Simulation summary

formula  case  method  remark  nuclear quadrupole coupling constant C_Q of ¹⁷O [MHz]  asymmetry ηQ of the quadrupole coupling tensor
amorphous InGaZnO4 quenched at 270 K/ps  O atom (neighbours Ga at 1.88 Å (which has 4 O), Zn at 2.02 Å (4 O), Zn at 2.07 Å (4 O), In at 2.35 Å (5 O); 2.53 Å from the defect) at interstitial H (charge -1; as H on metal; nearest metals Zn at 1.6 Å, In at 1.8 Å, Ga at 2.5 Å, Zn at 3.0 Å and In at 3.2 Å)  r2SCAN  such values missed their lab check; a learned potential made the glass; usually not the lowest form at this charge  -2.58  0.53